Simulation summary

When ZrNbC (R3m) is calculated with DFT-PBEsol, the Debye characteristic temperature from elastic data is 334.5 K.
When hexagonal MgTi<sub>3</sub>B<sub>8</sub> (No. 191) is calculated with PET-OMAD-S (machine-learned potential), the Debye characteristic temperature from elastic data is 1161 K.
When cubic CaCd (No. 221) (lattice fixed to that of SrCd) is calculated with DFT-PBEsol, the Debye characteristic temperature from elastic data is 197.5 K.